{"formula": "TiIr2Cu", "sg": "P4/mmm", "case": "neutral Ti vacancy defect (VTi), supercell of 32 atoms", "xc": "TM", "density of states within about 0.4 eV of the Fermi level [states/eV per atom]": 0.847}
{"formula": "BaAgBi", "sg": "P63/mmc", "case": "(11-20) surface, 7.4 Å film", "xc": "GGA-PBEsol", "work function [eV]": 3.64}
{"formula": "CoCu3Al6", "sg": "P3m1", "case": "(11-20) slab, slab thickness = 6.1 Å", "xc": "GGA-PBEsol", "calculated band gap [eV]": 0.00}
{"formula": "B3AlNAs2P", "sg": "Amm2", "xc": "GFN1-xTB (tight binding)", "hole mass (harmonic mean over directions) [m_e]": 0.224, "shear modulus (Hill average) [GPa]": 87.80, "Young's modulus (Hill average) [GPa]": 217.2, "highest zone-centre vibration of the computed cell [cm⁻¹]": 750.9, "energy of mixing from B3AlNP3 and B3AlNAs3 in the Amm2 structure [meV/atom]": 36.23, "Poisson's ratio (Hill average)": 0.237}
{"formula": "NbTi2Si3C6", "sg": "P3m1", "case": "Sc-on-Ti substitution (ScTi) (site 1 of 2), on 1 of 6 sublattice sites", "xc": "HSE", "density of states within about 0.4 eV of the Fermi level [states/eV per atom]": 0.118}
{"formula": "SiSTe", "sg": "P2_1/c", "xc": "r²SCAN+D3(BJ)", "volume [Å³/atom]": 29.1}
{"formula": "LaYAsSb", "sg": "R3m", "case": "(11-20) slab, slab thickness = 6.5 Å", "xc": "HSE", "calculated smallest direct gap [eV]": 0.325}
{"formula": "Y5Bi4Sb", "sg": "Immm", "xc": "MACE-MPA-0 (machine-learned potential)", "shear modulus (Hill average) [GPa]": 31.05, "Young's modulus (Hill average) [GPa]": 77.86, "highest zone-centre vibration of the computed cell [cm⁻¹]": 147.8, "Poisson's ratio (Hill average)": 0.254, "longitudinal speed of sound in a polycrystal [km/s]": 3.574, "transverse speed of sound in a polycrystal [km/s]": 2.053}